DFT results

We ran DFT-r2SCAN on Pb2HgY in P4/mmm, tetragonal and found that its mean atomic volume is 26.6 Å³/atom.

When TaCs2Br5Cl in I4mm, tetragonal is calculated with r2SCAN+rVV10, the heat of formation is -1.65 eV atom⁻¹.

When Rb2C2O4 in Pbam is calculated with DFT-HSE06, the calculated E_g is 4.69 eV.

When PtCu2Ba2O6 in R-3m, rhombohedral is calculated with DFT-r2SCAN, the heat of formation is -1.51 eV atom⁻¹.

We ran DFT-r2SCAN on La3CrN5 in I4/mcm and found that its electric field gradient V_zz at Cr is -1.33 ×10²¹ V/m², its quadrupole asymmetry parameter for chromium is 0.00, its magnitude of e²qQ/h at the Cr site is 4.83 MHz and its highest NQR transition frequency for Cr is 2.42 MHz.

When Hf2MgRb2Se6 in C2/m, monoclinic is calculated with DFT-HSE06, the calculated smallest direct gap is 2.65 eV, the calculated band gap in the presence of spin-orbit coupling is 1.97 eV and the calculated minimum direct band gap with spin-orbit coupling is 2.53 eV.

We ran DFT-r2SCAN on Ag5ZnGa4 in C2/m and found that its interband contribution to ε_2 at 3 eV is 9.1 and its interband contribution to ε_2 at 5 eV is 3.4.

When LaPaN2Se in I4mm is calculated with DFT-r2SCAN, the heat of formation is -2.04 eV atom⁻¹.

When CuSm2CsSe4 in Cmcm, orthorhombic is calculated with r2SCAN+rVV10, the Pugh's ratio B/G is 1.84, the longitudinal sound velocity is 3.78 km/s, the transverse sound velocity is 2.12 km/s, the average elastic wave velocity v_m is 2.36 km/s, the Debye temp. is 232 K and the κ_L,min is 0.49 W/m·K.

We ran r2SCAN+U+rVV10 on Ca2FeO3Br in P4/nmm and found that its electric field gradient V_zz at Fe is 4.87 ×10²¹ V/m², its quadrupole asymmetry parameter for iron is 0.00, its electric field gradient V_zz at Br is -0.87 ×10²¹ V/m², its quadrupole asymmetry parameter for bromine is 0.00, its magnitude of e²qQ/h at the Br site is 6.47 MHz and its highest NQR transition frequency for Br is 3.24 MHz.

We ran DFT-r2SCAN on PdCoSb4 in P2/m, monoclinic and found that its density of states at the Fermi level with spin-orbit coupling is 0.25 per eV per atom.

We ran r2SCAN+rVV10 shifted to the HSE06 gap on CH8N10 in P-1, triclinic and found that its long-wavelength index of refraction is 1.63, its electronic part of the relative permittivity (ε_el) is 2.65, its n(589 nm) is 1.65, its long-wavelength Δn is 0.167, its double refraction for 589 nm light is 0.175 and its constringence is 52.

We ran r2SCAN+U on MnSrBaO4 in I4mm, tetragonal and found that its heat of formation is -2.67 eV atom⁻¹.

When In3PtY8 in P63mc, hexagonal is calculated with DFT-r2SCAN, the N(E_F) is 0.49 per eV per atom.

When ThBa3F10 in Cmcm, orthorhombic is calculated with DFT-r2SCAN, the electron density-of-states effective mass is 1.6 mₑ, the effective density of states for electrons at room temperature is 5e+19 cm⁻³, the splitting between the lowest and second-lowest conduction bands is 0.01 eV, the effective mass of a hole (m*_h) is 5.0 mₑ, the hole DOS effective mass is 9.5 mₑ and the effective valence band density of states (300 K) is 7.4e+20 cm⁻³.

When Rb2TeS4 in C2/m, monoclinic is calculated with r2SCAN+rVV10, the electron density-of-states effective mass is 1.5 mₑ, the effective density of states for electrons at room temperature is 4.7e+19 cm⁻³, the splitting between the lowest and second-lowest conduction bands is 0.21 eV, the effective mass of a hole (m*_h) is 1.1 mₑ, the hole DOS effective mass is 4.6 mₑ and the effective valence band density of states (300 K) is 2.5e+20 cm⁻³.

When Au3Ca in Pmmn, orthorhombic is calculated with DFT-r2SCAN, the Drude plasma frequency is 5.99 eV, the root mean square (RMS) electron velocity on the Fermi surface is 9.33 ×10⁵ m/s, the ρλ is 13.7 ×10⁻¹⁶ Ω m², the ω_p,min is 5.73 eV, the maximum plasma energy ħω_p is 6.18 eV and the ρλ along the most favorable axis is 13.1 ×10⁻¹⁶ Ω m².

When Rb2CrCl4 in I4/mmm is calculated with r2SCAN+U+rVV10, the ε′(633 nm) is 2.0 and the imaginary part of the dielectric function at 633 nm is 0.05.

We ran DFT-HSE06 on AuYCaSe3 in P21/m, monoclinic and found that its calculated E_g is 0.46 eV.

We ran DFT-r2SCAN on AgPd3Ba2Ge4 in P-4m2, tetragonal and found that its unscreened Drude plasma energy is 4.32 eV, its minimum Drude plasma frequency over polarization directions is 2.90 eV, its energy of the lowest-lying plasmon is 11.96 eV, its quasi-static Q_LSPR (−ε_1/ε_2) at 633 nm is 0.85, its total solar absorptance of an opaque surface is 36 % and its daylight transmission at 10 nm thickness is 43 %.

When InKSiS4 in Cmcm, orthorhombic is calculated with r2SCAN+rVV10, the electron effective mass is 0.36 mₑ.

We ran DFT-r2SCAN on YbRhB4 in Pbam and found that its interband contribution to ε_2 at 3 eV is 14 and its interband contribution to ε_2 at 5 eV is 6.9.

We ran DFT-r2SCAN on NbV2Ru3 in Pmma and found that its N(E_F) is 0.41 per eV per atom.

We ran DFT-r2SCAN on Fe4Co in I4/mmm and found that its interband contribution to ε_2 at 3 eV is 17 and its interband contribution to ε_2 at 5 eV is 5.7.